r2SCAN run on tetragonal CoNi2CuN in P4/mmm, no. 123 finished: width of hyperbolic range = 0.00 eV, mean interband ε2 from 800 to 2500 nm = 35
r2SCAN run on Hf2NiAl3 in P63/mmc finished: unscreened plasma energy of free electrons = 3.27 eV, least unscreened plasma energy over polarisations = 2.59 eV, lowest plasmon = 17.89 eV, sunlight absorbed by an opaque piece = 45 %, daylight through a 10 nm film = 22 %, width of hyperbolic range = 0.00 eV
r2SCAN run on monoclinic K2NaAsO4 in P2_1/m, no. 11 finished: field gradient Vzz (Na) = 0.60 ×10²¹ V/m², field gradient's asymmetry (Na) = 0.39, quadrupole coupling size (Na) = 1.51 MHz, highest NQR line (Na) = 0.776 MHz, field gradient Vzz (As) = -1.85 ×10²¹ V/m², field gradient's asymmetry (As) = 0.43
r2SCAN run on tetragonal La3Pd7Ge2 in I4/mmm, no. 139 finished: mean Bader charge (La) = 1.55 e, mean Bader charge (Pd) = -0.65 e, mean Bader charge (Ge) = -0.06 e